We ran r²SCAN+rVV10 on GaMe3 adsorbed on α-quartz SiO2(0001) with 9.7 geminal silanols per nm² (coverage 0.70 per nm², intact) and found that its length of the shortest adsorbate-to-surface Ga-O bond is 2.23 angstrom and its largest Δd(Ga-C) on adsorption is 0.039 angstrom.